Within DFT (PBE), La4N3F3 (space group P2/m) is found to have a shortest center-to-vertex distance in the La coordination polyhedron of 2.284 angstrom and a maximum first-shell bond length around lanthanum of 2.780 angstrom.
LaScBr4Cl2 (space group Pm) was studied in r2SCAN meta-GGA, where its shortest center-to-vertex distance in the La coordination polyhedron equals 2.808 angstrom and its maximum first-shell bond length around lanthanum equals 3.597 angstrom.
Na2LaYO4 (space group C2/m) was studied in r2SCAN meta-GGA, where its shortest center-to-vertex distance in the La coordination polyhedron equals 2.415 angstrom and its maximum first-shell bond length around lanthanum equals 2.437 angstrom.